Simulation summary

According to revPBE, the V<sub>Si</sub><sup>×</sup> defect (site 1 of 2) in HfZrSi<sub>2</sub>O<sub>8</sub> [I-4m2] (36-atom supercell) has a total spin magnetic moment of the cell of 4 Bohr magnetons and a highest spin magnetic moment among all atomic sites of 0.802 Bohr magnetons.
According to hybrid DFT (HSE06), the V<sub>As</sub><sup>×</sup> defect in CsSr<sub>2</sub>AsCl<sub>2</sub> [P-6m2] (24-atom supercell) (remark: doubtful: the k-mesh, or the interpolation on it, may be too coarse) has a total spin magnetic moment of the cell of 0.500 Bohr magnetons and a highest spin magnetic moment among all atomic sites of 0.017 Bohr magnetons.
At the r²SCAN+D3(BJ) level, the Bi<sub>Te</sub> defect (site 2 of 3) in a sheet of Sb<sub>4</sub>Se<sub>3</sub>Te<sub>3</sub> (16.7% Bi substitution) (remark: doubtful) shows a total spin magnetic moment of the cell of 0.963 Bohr magnetons.
At the DFT (LDA) level, the Sb<sub>Zr</sub> defect in HfZrS<sub>4</sub> [P-3m1] (substitution level 1/4) (remark: doubtful: the moment doesn't fit the electron count, so bands are partly filled on this k-mesh) shows a total spin magnetic moment of the cell of 0.557 Bohr magnetons and a highest spin magnetic moment among all atomic sites of 0.081 Bohr magnetons.
According to DFT (PBE), the Bi<sub>Ge</sub> defect in GeSi<sub>2</sub> [P-3m1] (+1% biaxial strain in the (0001) plane (cubic {111}), 1 in 8 substituted) (remark: doubtful) has a total spin magnetic moment of the cell of 0.000 Bohr magnetons and a highest spin magnetic moment among all atomic sites of 0.000 Bohr magnetons.
According to DFT (PBEsol), P substituting for S in NaCrS2 [R-3m] (under -3% of biaxial strain in the (0001) plane, 1 in 14) has a total spin magnetic moment of the cell of 20 Bohr magnetons and a highest spin magnetic moment among all atomic sites of 2.601 Bohr magnetons.
According to DFT (r2SCAN), the P<sub>O</sub> defect (next to 1 Ga and 3 In) in GaZnInO<sub>4</sub> [R3m] (substitution level 1/16) has a total spin magnetic moment of the cell of 1 Bohr magnetons and a highest spin magnetic moment among all atomic sites of 0.277 Bohr magnetons.
At the DFT (PBE) level, the Bi<sub>Mo</sub> defect (next to 6 Se) in MoSeTe [P-6m2] (substitution level 1/8) (remark: doubtful) shows a total spin magnetic moment of the cell of 0.976 Bohr magnetons and a highest spin magnetic moment among all atomic sites of 0.219 Bohr magnetons.
At the PBEsol+D3(BJ) level, the F<sub>i</sub><sup>×</sup> defect in GeSiO<sub>4</sub> [P2<sub>1</sub>] (24-atom supercell) shows a total spin magnetic moment of the cell of 1 Bohr magnetons and a highest spin magnetic moment among all atomic sites of 0.601 Bohr magnetons.
According to DFT (PBEsol), the As<sub>S</sub> defect (next to 4 Cd) in Cd<sub>5</sub>HgS<sub>5</sub>Se [P31m] (6.67% As substitution) (remark: doubtful: the moment doesn't fit the electron count, so bands are partly filled on this k-mesh) has a total spin magnetic moment of the cell of 0.500 Bohr magnetons and a highest spin magnetic moment among all atomic sites of 0.110 Bohr magnetons.
According to DFT (PBEsol), the Te<sub>Bi</sub><sup>×</sup> defect (site 2 of 3) in a sheet of Bi<sub>3</sub>SbSe<sub>2</sub>Te<sub>4</sub> (20-atom supercell) (remark: doubtful: the moment doesn't fit the electron count, so bands are partly filled on this k-mesh) has a total spin magnetic moment of the cell of 0.551 Bohr magnetons and a highest spin magnetic moment among all atomic sites of 0.071 Bohr magnetons.
At the PBE0 level, the Ga<sub>Sn</sub> defect in ZrSnSe<sub>4</sub> [P-3m1] (substitution level 1/4) (remark: doubtful) shows a total spin magnetic moment of the cell of 0.499 Bohr magnetons and a highest spin magnetic moment among all atomic sites of 0.063 Bohr magnetons.
According to DFT (PBEsol), Al substituting for Si in 3C-SiC [F-43m] (1 in 16) (remark: doubtful) has a total spin magnetic moment of the cell of 0.206 Bohr magnetons and a highest spin magnetic moment among all atomic sites of 0.007 Bohr magnetons.
At the PBE+D3(BJ) level, the Ga<sub>Te</sub><sup>×</sup> defect (site 2 of 3) in Ga<sub>4</sub>Te<sub>3</sub>Se [P3m1] (32-atom supercell) (remark: doubtful: the moment doesn't fit the electron count, so bands are partly filled on this k-mesh) shows a total spin magnetic moment of the cell of 0.778 Bohr magnetons and a highest spin magnetic moment among all atomic sites of 0.101 Bohr magnetons.
At the DFT (r2SCAN) level, the Bi<sub>Ge</sub> defect (site 2 of 3) in Si<sub>3</sub>Ge<sub>3</sub>N<sub>8</sub> [Pm] (substitution level 1/6) (remark: doubtful: the moment doesn't fit the electron count, so bands are partly filled on this k-mesh) shows a total spin magnetic moment of the cell of 0.501 Bohr magnetons and a highest spin magnetic moment among all atomic sites of 0.101 Bohr magnetons.
According to r²SCAN+D3(BJ), the Te<sub>Br</sub> defect (site 2 of 4) in HfZrBr<sub>8</sub> [P2] (substitution level 1/32) has a total spin magnetic moment of the cell of 1 Bohr magnetons and a highest spin magnetic moment among all atomic sites of 0.421 Bohr magnetons.
At the PBEsol+D3(BJ) level, a neutral Se vacancy (site 2 of 2) in Hg6SSe2Te3 [P3m1] (36-atom cell) (remark: doubtful) shows a total spin magnetic moment of the cell of 0.000 Bohr magnetons.
At the DFT (PBE) level, the V<sub>N</sub><sup>×</sup> defect (site 1 of 2) in β-Si<sub>3</sub>N<sub>4</sub> [P6<sub>3</sub>/m] (28-atom supercell) (remark: doubtful) shows a total spin magnetic moment of the cell of 0.440 Bohr magnetons and a highest spin magnetic moment among all atomic sites of 0.155 Bohr magnetons.
At the revPBE level, the V<sub>Hf</sub><sup>×</sup> defect in HfZrO<sub>4</sub> [P2<sub>1</sub>/m] (24-atom supercell) shows a total spin magnetic moment of the cell of 4 Bohr magnetons and a highest spin magnetic moment among all atomic sites of 0.416 Bohr magnetons.
According to DFT (r2SCAN), the V<sub>I</sub><sup>×</sup> defect (site 2 of 2) in TlPbI<sub>3</sub> [Cmcm] (30-atom supercell) has a total spin magnetic moment of the cell of 1.002 Bohr magnetons and a highest spin magnetic moment among all atomic sites of 0.145 Bohr magnetons.
At the DFT (PBE) level, the Ge<sub>Al</sub> defect in YAlO<sub>3</sub> [R32] (substitution level 1/8) shows a total spin magnetic moment of the cell of 1 Bohr magnetons and a highest spin magnetic moment among all atomic sites of 0.488 Bohr magnetons.
According to DFT (PBEsol), O substituting for N in BN [Cmc21] (under +1.6% of biaxial strain in the (11-20) plane, 1 in 16) has a total spin magnetic moment of the cell of 0.999 Bohr magnetons.
At the r²SCAN+D4 level, the P<sub>i</sub><sup>×</sup> defect in Ga<sub>4</sub>AsPSb<sub>2</sub> [Pm] (32-atom supercell) shows a total spin magnetic moment of the cell of 1 Bohr magnetons and a highest spin magnetic moment among all atomic sites of 0.192 Bohr magnetons.
According to DFT (PBE), Bi substituting for Sn in Nb4Co4Sn3Pb [P-43m] (1 in 6) (remark: doubtful) has a total spin magnetic moment of the cell of 0.315 Bohr magnetons and a highest spin magnetic moment among all atomic sites of 0.037 Bohr magnetons.
At the DFT (PBEsol) level, the V<sub>In</sub><sup>×</sup> defect in CuPt-type InGaAs<sub>2</sub> (28-atom supercell) (remark: doubtful) shows a total spin magnetic moment of the cell of 0.168 Bohr magnetons and a highest spin magnetic moment among all atomic sites of 0.024 Bohr magnetons.
At the DFT (r2SCAN) level, a neutral Zn vacancy in Be3ZnO4 [I-42m] (under +0.5% of biaxial strain in the (001) plane, 40-atom cell) shows a total spin magnetic moment of the cell of 2 Bohr magnetons and a highest spin magnetic moment among all atomic sites of 0.326 Bohr magnetons.
At the vdW-DF-cx level, the Se<sub>Mo</sub><sup>×</sup> defect (next to 6 S) in MoWS<sub>3</sub>Se [P3m1] (36-atom supercell) shows a total spin magnetic moment of the cell of 0.028 Bohr magnetons and a highest spin magnetic moment among all atomic sites of 0.009 Bohr magnetons.
According to r²SCAN+rVV10, In<sub>8</sub>O<sub>11</sub>N [P1] (small pair separation) has a total spin magnetic moment of the cell of 2 Bohr magnetons and a highest spin magnetic moment among all atomic sites of 0.742 Bohr magnetons.
According to DFT (r2SCAN), a neutral B interstitial in zinc-blende BP [F-43m] (54-atom cell) (remark: doubtful) has a total spin magnetic moment of the cell of 0.259 Bohr magnetons and a highest spin magnetic moment among all atomic sites of 0.029 Bohr magnetons.
According to DFT (PBE), the V<sub>Si</sub><sup>×</sup> defect (site 1 of 4) in Si<sub>6</sub>C<sub>5</sub>Ge [R3] (24-atom supercell) (remark: doubtful: the moment doesn't fit the electron count, so bands are partly filled on this k-mesh) has a total spin magnetic moment of the cell of 1.453 Bohr magnetons and a highest spin magnetic moment among all atomic sites of 0.109 Bohr magnetons.
At the r²SCAN+D3(BJ) level, a Sc atom occupying a La lattice site (Sc_La) in Sr₂LaRuO₆ [R3̄] (1 in 4) (remark: not the ground state; doubtful) shows a total spin magnetic moment of the cell of 12 Bohr magnetons.
According to hybrid DFT (HSE06), the v<sub>V</sub><sup>×</sup> defect (next to 2 C and 3 O) in Al<sub>3</sub>V<sub>3</sub>C<sub>4</sub>O<sub>4</sub> [Pm] (28-atom supercell) has a total spin magnetic moment of the cell of 3 Bohr magnetons and a highest spin magnetic moment among all atomic sites of 1.020 Bohr magnetons.